Calculated properties

Formula & Case & Functional & Remark & Saddle-point energy with respect to the gaseous reactant [eV] \\
\hline
the reaction HCHO* → HCO* + H* on Ru(0001) precovered with 1.3 dmpd per nm² & 1.59 nm² cell, dmpd: 2,4-dimethylpentadienyl & rev-vdW-DF2 & this method missed its lab check on clean surfaces' barriers; any barrier to entering the layer is left out & -1.18 \\